| Compound | Space group | Method | Result |
|---|---|---|---|
| NpSc5N6 | C2/m | DFT-r2SCAN | magnetic moment per atom 0.00 μB per atom |
| SnMoTi2 | P4/mmm | DFT-r2SCAN | real part ε_1 of the complex permittivity for 633 nm light 9.3; imaginary dielectric function ε_2(633 nm) 33 |
| CaCu3Al2 | Cmcm | DFT-r2SCAN | resistivity × MFP, worst axis 17.7 ×10⁻¹⁶ Ω m² |
| Mn2SrF6 | C2/m | r2SCAN+U | splitting between the top valence band and the next same-spin band 0.21 eV |
| GaIn2Rh3 | Cmmm | DFT-r2SCAN | elastic shear modulus 65.5 GPa; tensile modulus 175 GPa; transverse contraction ratio 0.34; volumetric mass density 10.9 g/cm³; bulk modulus −V(∂P/∂V) 180 GPa; elastic anisotropy index Aᵁ 0.88 |
| In2Sr3Ge2 | Immm | DFT-HSE06 | calculated band gap 0.00 eV |
| CoTi2Zr | P4/mmm | DFT-r2SCAN | resistivity × MFP, worst axis 12.9 ×10⁻¹⁶ Ω m²; charge-current spin polarization P_j -8 % |
| CsRbPtTe2 | Imm2 | r2SCAN+rVV10 shifted to the HSE06 gap | calculated blueshift of the absorption onset from the bandgap 0.69 eV; optical absorption edge at 10 μm⁻¹ (direct transitions only) 2.81 eV; direct contribution to the absorption coefficient at 589 nm 0.00 per μm; theoretical maximum power conversion efficiency of a 0.5 μm thick solar cell from direct absorption 9.2 % |